Simulation summary

Q: What does GGA-PBEsol give for hexagonal NaLiSe₂ in P6₃/mmc?
A: The density is 3.616 g/cm3, the nearest-neighbor distance averaged over all atoms is 2.679 Å, the a-axis lattice constant is 4.462 Å, the c lattice constant is 10.01 Å and the ⟨d⟩ from the Na site to its 6 NNs is 2.862 Å.

Q: What does GGA-PBEsol give for rhombohedral CdZnS₂ in R3m?
A: The density is 4.573 g/cm3, the nearest-neighbor distance averaged over all atoms is 2.373 Å, the a-axis lattice constant is 3.944 Å, the c lattice constant is 19.57 Å and the ⟨d⟩ from the S site to its 4 NNs is 2.429 Å.

Q: What does GGA-PBE give for cubic LiZnP in F4̄3m (-2% biaxial strain in the (001) plane)?
A: The density is 3.732 g/cm3, the nearest-neighbor distance averaged over all atoms is 2.463 Å, the shortest Zn–X distance (X in the first shell) is 2.463 Å and the d_max from Zn to its first coordination shell is 2.463 Å.

Q: What does GGA-PBEsol give for rhombohedral YPt₃B in R3̄m?
A: The density is 14.45 g/cm3, the nearest-neighbor distance averaged over all atoms is 2.302 Å, the a-axis lattice constant is 6.413 Å, the c lattice constant is 6.633 Å and the ⟨d⟩ from the Pt site to its 2 NNs is 2.156 Å.

Task: estimate the GGA-PBE result for trigonal Ga₂NP in P3m1.
Answer: density 4.743 g/cm3, nearest-neighbor distance averaged over all atoms 2.090 Å, a-axis lattice constant 3.554 Å, c lattice constant 5.903 Å and ⟨d⟩ from the P site to its 4 NNs 2.303 Å

Task: estimate the GGA-PBEsol result for rhombohedral Sc₄YN₅ in R3̄m.
Answer: density 4.785 g/cm3, nearest-neighbor distance averaged over all atoms 2.264 Å, a-axis lattice constant 3.216 Å, c lattice constant 39.38 Å and ⟨d⟩ from the Y site to its 6 NNs 2.355 Å

Q: What does GGA-PBE give for spinel CdAl₂O₄?
A: The density is 5.025 g/cm3, the nearest-neighbor distance averaged over all atoms is 1.986 Å, the a-axis lattice constant is 8.476 Å and the ⟨d⟩ from the Al site to its 6 NNs is 1.961 Å.

Q: What does GGA-PBEsol give for monoclinic YInGaN₃ in C2/m?
A: The density is 7.093 g/cm3, the nearest-neighbor distance averaged over all atoms is 2.185 Å, the a-axis lattice constant is 14.18 Å, the b-axis lattice constant is 3.313 Å, the c lattice constant is 6.487 Å and the angle between the a and c axes of the conventional cell is 104.1 °.

Q: What does PBE+D3(BJ) give for VW2MoSe8 in P-6m2?
A: The density is 8.061 g/cm3, the nearest-neighbor distance averaged over all atoms is 2.520 Å, the a-axis lattice constant is 3.283 Å, the c lattice constant is 25.31 Å and the ⟨d⟩ from the V site to its 6 NNs is 2.478 Å.

Task: estimate the GGA-PBE result for Ag6MgO4 in P63mc.
Answer: density 7.633 g/cm3, nearest-neighbor distance averaged over all atoms 2.189 Å, a-axis lattice constant 7.705 Å, c lattice constant 6.224 Å and mean first-shell distance at the Ag site 2.438 Å

Q: What does r²SCAN give for SrSnO3 in Imma?
A: The density is 6.333 g/cm3, the nearest-neighbor distance averaged over all atoms is 2.149 Å, the a-axis lattice constant is 5.727 Å, the b-axis lattice constant is 8.066 Å, the c lattice constant is 5.774 Å and the minimum pair distance r_min around Sn sites is 2.059 Å.
In the lab, SrSnO3 (orthorhombic, Pnma) shows a density of 6.56 g/cm³ (powder, X-ray density).

Q: What does GGA-PBE give for tetragonal Pt₄SiGe₃ in I4mm?
A: The density is 13.27 g/cm3, the nearest-neighbor distance averaged over all atoms is 2.512 Å, the a-axis lattice constant is 5.021 Å, the c lattice constant is 10.19 Å and the mean first-shell distance at the Pt site is 2.755 Å.

Task: estimate the GGA-PBEsol result for orthorhombic Mg₂ZnSe₂Te in Immm.
Answer: density 5.184 g/cm3, nearest-neighbor distance averaged over all atoms 2.716 Å, a-axis lattice constant 3.945 Å, b-axis lattice constant 5.466 Å, c lattice constant 11.87 Å and ⟨d⟩ from the Mg site to its 6 NNs 2.795 Å

Task: estimate the GGA-PBEsol result for RuPtNi2 in R-3m.
Answer: density 13.75 g/cm3, nearest-neighbor distance averaged over all atoms 2.545 Å, a-axis lattice constant 2.635 Å, c lattice constant 24.91 Å and ⟨d⟩ from the Ru site to its 12 NNs 2.576 Å

Q: What does GGA-PBEsol give for FePt2Pd in P4/mmm (remark: not the ground state)?
A: The density is 16.14 g/cm3, the nearest-neighbor distance averaged over all atoms is 2.717 Å, the a-axis lattice constant is 3.850 Å, the c lattice constant is 3.834 Å and the ⟨d⟩ from the Pd site to its 12 NNs is 2.719 Å.

Q: What does GGA-PBEsol give for trigonal LuMn₂Sb₂ in P3̄m1?
A: The density is 7.927 g/cm3, the nearest-neighbor distance averaged over all atoms is 2.675 Å, the a-axis lattice constant is 4.329 Å, the c lattice constant is 6.819 Å and the ⟨d⟩ from the Lu site to its 6 NNs is 3.021 Å.

Q: What does GGA-PBEsol give for tetragonal NbVC₂ in P4/mmm?
A: The density is 6.962 g/cm3, the nearest-neighbor distance averaged over all atoms is 2.148 Å, the a-axis lattice constant is 3.053 Å, the c lattice constant is 4.296 Å and the ⟨d⟩ from the Nb site to its 6 NNs is 2.155 Å.

Q: What does GGA-PBEsol give for hcp Cu?
A: The density is 9.359 g/cm3, the nearest-neighbor distance averaged over all atoms is 2.506 Å, the a-axis lattice constant is 2.506 Å, the c lattice constant is 4.146 Å and the ⟨d⟩ from the Cu site to its 12 NNs is 2.517 Å.
When Cu (fcc, Fm-3m) is measured, the density is 8.92 g/cm³ (298 K).

Task: estimate the GGA-PBEsol result for tetragonal HfZrNb₂O₈ in I4̄.
Answer: density 7.526 g/cm3, nearest-neighbor distance averaged over all atoms 2.008 Å, a-axis lattice constant 5.024 Å, c lattice constant 10.20 Å and ⟨d⟩ from the Nb site to its 4 NNs 1.986 Å

Q: What does GGA-PBE give for orthorhombic La₄N₂Te₃ in Pnnm?
A: The density is 5.892 g/cm3, the nearest-neighbor distance averaged over all atoms is 2.703 Å, the a-axis lattice constant is 7.785 Å, the b-axis lattice constant is 16.61 Å, the c lattice constant is 4.213 Å and the mean first-shell distance at the Te site is 3.300 Å.

Task: estimate the LDA result for HfZrCN in R3m.
Answer: density 10.36 g/cm3, nearest-neighbor distance averaged over all atoms 2.269 Å, a-axis lattice constant 3.223 Å, c lattice constant 15.80 Å and ⟨d⟩ from the Zr site to its 6 NNs 2.296 Å

Q: What does GGA-PBEsol give for BaPTe3 in P21/c?
A: The density is 5.478 g/cm3, the nearest-neighbor distance averaged over all atoms is 2.634 Å, the a-axis lattice constant is 7.805 Å, the b-axis lattice constant is 8.188 Å, the c lattice constant is 12.78 Å and the angle between the a and c axes of the conventional cell is 125.1 °.

Q: What does GGA-PBE give for hexagonal close-packed Mg?
A: The density is 1.764 g/cm3, the nearest-neighbor distance averaged over all atoms is 3.180 Å, the a-axis lattice constant is 3.193 Å, the c lattice constant is 5.182 Å and the ⟨d⟩ from the Mg site to its 12 NNs is 3.186 Å.
When Mg (P63/mmc) is measured, the density is 1.74 g/cm³ (HCP, 298 K) and a = 3.2, c = 5.2 Å.

Q: What does r²SCAN give for hexagonal Ba₂Au₂CS in P6̄m2?
A: The density is 8.262 g/cm3, the nearest-neighbor distance averaged over all atoms is 2.714 Å, the a-axis lattice constant is 4.309 Å, the c lattice constant is 8.907 Å and the ⟨d⟩ from the Au site to its 3 NNs is 2.488 Å.

Q: What does LDA give for cubic CuAl in Pm3̄m?
A: The density is 6.001 g/cm3, the nearest-neighbor distance averaged over all atoms is 2.534 Å, the a-axis lattice constant is 2.926 Å and the ⟨d⟩ from the Cu site to its 8 NNs is 2.534 Å.
Experiment gives CuAl (η, C2/m) a density of 5.31 g/cm³.

Task: estimate the GGA-PBEsol result for RuCu in Cmmm.
Answer: density 10.66 g/cm3, nearest-neighbor distance averaged over all atoms 2.557 Å, a-axis lattice constant 2.674 Å, b-axis lattice constant 4.360 Å, c lattice constant 4.397 Å and ⟨d⟩ from the Ru site to its 14 NNs 2.733 Å

Q: What does r²SCAN give for rhombohedral ZrMoCSi in R3m?
A: The density is 6.494 g/cm3, the nearest-neighbor distance averaged over all atoms is 2.301 Å, the a-axis lattice constant is 3.264 Å, the c lattice constant is 18.90 Å and the ⟨d⟩ from the Mo site to its 3 NNs is 2.161 Å.

Task: estimate the GGA-PBE result for tetragonal Li₂Mg₃As₂S in P4/mmm.
Answer: density 3.075 g/cm3, nearest-neighbor distance averaged over all atoms 2.615 Å, a-axis lattice constant 3.860 Å, c lattice constant 9.739 Å and ⟨d⟩ from the S site to its 6 NNs 2.636 Å

Q: What does GGA-PBEsol give for monoclinic Zr₃SiO₈ in P2/m?
A: The density is 5.161 g/cm3, the nearest-neighbor distance averaged over all atoms is 1.956 Å, the a-axis lattice constant is 4.673 Å, the b-axis lattice constant is 3.141 Å, the c lattice constant is 9.424 Å and the angle between the a and c axes of the conventional cell is 91.49 °.

Q: What does GGA-PBE give for orthorhombic Ba₂Rh₂N₃F₃ in Fmm2?
A: The density is 5.027 g/cm3, the nearest-neighbor distance averaged over all atoms is 2.250 Å, the a-axis lattice constant is 7.875 Å, the b-axis lattice constant is 13.37 Å, the c lattice constant is 7.272 Å and the ⟨d⟩ from the Rh site to its 3 NNs is 1.827 Å.

Q: What does rev-vdW-DF2 give for ZrOS in P3m1?
A: The density is 4.508 g/cm3, the nearest-neighbor distance averaged over all atoms is 2.274 Å, the a-axis lattice constant is 3.464 Å, the c lattice constant is 4.936 Å and the ⟨d⟩ from the Zr site to its 6 NNs is 2.350 Å.
Experiment gives ZrOS (phase not stated) a density of 4.87 g/cm³.

Q: What does GGA-PBEsol give for rhombohedral Hg₂TeS in R3̄m?
A: The density is 9.802 g/cm3, the nearest-neighbor distance averaged over all atoms is 2.829 Å, the a-axis lattice constant is 4.034 Å, the c lattice constant is 20.23 Å and the ⟨d⟩ from the Hg site to its 6 NNs is 2.878 Å.